When the first transition state in the aqueous cleavage of the Si-N bond of Si(OH)3-NHSiH3 (a cluster model of silicon nitride) by OH⁻ (4 further explicit waters, etchant at 1 mol/L, associative path; at this point: Si-O forms and H transfer) is calculated with B3LYP-D4/C-PCM, the Si–N_LG distance (LG: leaving group) is 1.729 Å, the magnitude of the imaginary wavenumber is 158 1/cm, the forming Si–O bond distance is 2.457 Å and the angle between the forming bond and the leaving-group bond is 81 deg. We ran r²SCAN on Ce incorporated on the Hf sublattice (CeHf) in hafnon (hafnium silicate) (remark: this charge state isn't settled) and found that its nearest-neighbor Ce-O distance (charge state +1) is 2.20 Å and its magnitude of the Ce displacement from its lattice site for defect charge +1 is 0.04 Å. We ran B2GP-PLYP-D3(BJ)//ωB97X-D3(BJ) on the gas-phase dissociation Cr(CO)4(NMe3) → Cr(CO)3(NMe3) + CO (remark: not checked against measurements) and found that its bond dissociation energy at 0 K is 1.57 eV. We ran PBEsol ΔSCF on r²SCAN+rVV10 geometries on a C atom (bonded to H and 2 C; C-C 1.34 to 1.48 Å; one of 2 alike) of intact adsorbed aniline on Si(111)-2×2 with adatoms plus rest atoms, clean (θ = 0.65 nm⁻²) (remark: the real surface's full reconstruction is left out; less sure, as electrons probably drifted into a level that the hole pulls down) and found that its C 1s BE (vs. E_vac of the adsorbate-free surface, one-point calibration to experiment) is 288.90 eV. When the aqueous cleavage of the Si-O bond of SiF3-OGe(OH)3 (a cluster model of SiGe's oxide) by water (helped by H3PO4) (3 further explicit waters, etchant at 1 mol/L, associative path) is calculated with ωB97M-V/SMD//B3LYP-D4 (remark: this method missed its lab check), the G_rel of the 5th intermediate (adduct, T = 25 °C, referenced to separated reactants) is 27.5 kJ/mol. We ran r²SCAN+rVV10//rev-vdW-DF2 on adsorbed AlHCl2 on Al-terminated NiAl(100) (remark: the same calculation in rev-vdW-DF2 missed its lab check on binding energies) and found that its harmonic free energy of adsorption at 10 Pa and 200 °C is -1.47 eV, its harmonic free energy of adsorption at 10 Pa and 300 °C is -1.22 eV and its harmonic free energy of adsorption at 10 Pa and 400 °C is -0.96 eV. When one impact of a neutral 75 eV Ar atom on uncovered W(110) substrate (perpendicular incidence, nominal impact point 0.1 Å from the midpoint of the top layer's widest interatomic gap, incidence axis 1.57 and 1.73 Å from W atoms in that layer, T_s = 0 K, depth zero at the host's topmost atom and increasing into the bulk) is calculated with r²SCAN molecular dynamics (remark: one trajectory, not a mean), the depth coordinate of the projectile at time 22.2 fs is -0.09 Å, the depth coordinate of the projectile at time 26.7 fs is 0.55 Å, the depth coordinate of the projectile at time 31.5 fs is 1.05 Å, the depth coordinate of the projectile at time 74.8 fs is 1.29 Å, the depth coordinate of the projectile at time 183.5 fs is 0.52 Å and the depth coordinate of the projectile at time 248.4 fs is -1.31 Å. When the reaction Si3H8* + F* → SiH3SiH2SiH2* + HF* on Si-terminated Mo3Si(110) precovered with 14.8 F per nm² (1.35 nm² cell) is calculated with rev-vdW-DF2 (remark: this method missed its lab check on clean surfaces' barriers; the layer has a lower arrangement that the search missed; the barrier may be too high, as the path starts above the reactants' lowest state; the surface itself rearranges; the layer rearranges into a higher form than its reference, and a lower one may exist; may include a further rebuilding of the surface; it binds differently on the clean surface), the change in apparent activation energy relative to the clean surface, both measured from the gas phase is 3.06 eV.